{"formula": "amorphous InGaZnO4", "case": "O atom (bonded to 2 In, 1 Ga and 1 Zn; 3.47 Å from the defect) at interstitial H (charge -1; as a hydroxyl; nearest metals Zn at 2.2 Å, Zn at 2.3 Å, Ga at 2.4 Å, In at 2.7 Å and In at 3.0 Å)", "xc": "LAK on r²SCAN geometries", "remark": "such values missed their lab check; a learned potential made the glass; it may ionize in a larger cell; metals trap two of the electrons, and in HSE06 such forms are almost never as stable as charge +1; includes a lasting rearrangement of the glass", "C_Q(¹⁷O) [MHz]": -3.42}
{"formula": "amorphous In-Ga-Zn oxide (In:Ga:Zn = 5:1:3)", "case": "O atom (bonded to 3 In and 1 Zn; 2.94 Å from the defect) at an O vacancy holding two H (charge +2; as one H on metal and a hydroxyl; the missing O was bonded to 2 In and 1 Zn; nearest metals In at 2.0 Å, In at 2.1 Å, Zn at 2.3 Å, In at 3.2 Å and Zn at 3.3 Å)", "xc": "LAK on r²SCAN geometries", "remark": "such values missed their lab check; a learned potential made the glass", "C_Q(¹⁷O) [MHz]": 1.79}
{"formula": "amorphous phase of In-Ga-Zn-O with 10:1:1 cation stoichiometry", "case": "O atom (bonded to 4 In; 3.77 Å from the defect) at interstitial H (charge -1; as a hydroxyl; nearest metals In at 2.4 Å, In at 2.5 Å, In at 2.5 Å, In at 2.6 Å and In at 3.1 Å)", "xc": "HSE06 on r²SCAN geometries", "remark": "such values missed their lab check; a learned potential made the glass; it may ionize in a larger cell; metals trap two of the electrons, and in HSE06 such forms are almost never as stable as charge +1; includes a lasting rearrangement of the glass", "C_Q(¹⁷O) [MHz]": 2.44}
{"formula": "amorphous Ga2O3 (a-Ga2O3)", "case": "O atom (bonded to 3 Ga; 2.86 Å from the defect) at interstitial H (charge -1; as H on metal; nearest metals Ga at 1.5 Å, Ga at 2.9 Å, Ga at 2.9 Å, Ga at 3.0 Å and Ga at 3.0 Å)", "xc": "HSE06 on r²SCAN geometries", "remark": "such values missed their lab check; a learned potential made the glass; usually not the lowest form at this charge; includes a lasting rearrangement of the glass", "C_Q(¹⁷O) [MHz]": 3.85}